Crystal & Method & Remark & Enthalpy of bond dissociation at 298 K [kJ/mol] \\
\hline
gas-phase reaction Ti(NH2)2(NMe2)2 → Ti(NH2)(NMe2)2 + NH2 & r²SCAN-D4//PBE0-D3(BJ) & not checked against measurements & 367.8 \\
gas-phase reaction MoI3 → MoI2 + I & ωB97M-V//PBE0-D3(BJ) in PySCF & - & 226.5 \\
gas-phase reaction AlHCl2 → AlCl2 + H & ωB97M(2)//PBE0-D3(BJ) & not checked against measurements & 351.6 \\
the gas-phase reaction HfCp2(NH2)2 → HfCp2(NH2) + NH2 & ωB97M(2)//PBE0-D3(BJ) & not checked against measurements & 366.6 \\